{"formula": "Ca2Mo3O8", "sg": "P-1", "case": "for T = 300 K", "xc": "r²SCAN+U", "frequency at 50% cumulative lattice thermal conductivity for 100 nm grains [cm^-1]": 88, "frequency at 90% cumulative lattice thermal conductivity for 100 nm grains [cm^-1]": 222}
{"formula": "Cs2Li3GaO4", "sg": "Ibam", "case": "for T = 300 K", "xc": "DFT (r2SCAN)", "heat-carrier mean free path (median) [nm]": 6.5, "median phonon group velocity (heat-carrying modes) [km s⁻¹]": 2.3, "median τph (heat carriers) [ps]": 2.5}
{"formula": "Ag2BO2F", "sg": "Cmcm", "case": "positive charge carriers (holes)", "xc": "r²SCAN with spin–orbit coupling", "(S²σ/τ)_max at T = 300 K [×10¹⁰ W/(m K² s)]": 10, "(S²σ/τ)_max at T = 600 K [×10¹⁰ W/(m K² s)]": 23, "(S²σ/τ)_max at T = 900 K [×10¹⁰ W/(m K² s)]": 32}
{"formula": "alpha-Ca2P2O7", "xc": "DFT (r2SCAN)", "maximum polar-mode LO frequency ωLO [cm^-1]": 1218}